When BeNO2P (Cc) is calculated with HSE06 hybrid DFT, the calculated band gap is 8.03 eV.
We ran HSE06 hybrid DFT on CsPO3 (Pnma) and found that its calculated band gap is 6.82 eV.
When N3Ta2V (P3) is calculated with r2SCAN meta-GGA, the calculated band gap is 0.00 eV.
When InSrTe3Y (C2/m) is calculated with HSE06 hybrid DFT, the calculated band gap is 1.13 eV.
We ran r²SCAN+rVV10 on CPbZr2 (P63/mmc) and found that its calculated band gap is 0.00 eV.
We ran HSE06 hybrid DFT on BeNa2O4Si (I-4) and found that its calculated band gap is 6.66 eV.
We ran HSE06 hybrid DFT on AgORb3 (Pm-3m) and found that its calculated band gap is 0.99 eV.
We ran DD-r²SCANH with spin-orbit coupling on NiAs-type BaO (P63/mmc) and found that its calculated band gap is 4.66 eV. Measurements on BaO (Fm-3m) find a band gap of 4.2 eV (single crystal).
When AcLa4 (Cmcm) is calculated with r²SCAN+rVV10, the calculated band gap is 0.00 eV.
When Ru2Pd2Be3Al (P4/mmm) is calculated with r2SCAN meta-GGA, the calculated band gap is 0.00 eV.
When Ca3O2Te (P-3m1) is calculated with HSE06 hybrid DFT, the calculated band gap is 0.64 eV.
When BrF2GeK (P21/m) is calculated with HSE06 hybrid DFT, the calculated band gap is 4.55 eV.